DFT results

formula	space group	system	method	remark	on-site force constant of Zr (softest direction) [eV/Å²]	on-site force constant of Zr (intermediate direction) [eV/Å²]	on-site force constant of Zr (stiffest direction) [eV/Å²]
zinc blende AsGa	F-43m	point defect Zr_Ga, charge state q = 0, spin S = 1/2	HSE	from a small supercell, whose images affect the defect strongly	12.1	12.1	12.9